First-principles data

HSE03 run on monoclinic Ba₈RhPtAg₂ (space group P2/m), neutral silver vacancy, 24-atom cell finished: density of states within about 0.4 eV of the Fermi energy = 0.617 states/eV per atom
PBEsol run on Sr2MnGaO5 (space group Ima2), neutral Ga interstitial, 36-atom cell, from the pure elements finished: formation energy = 2.35 eV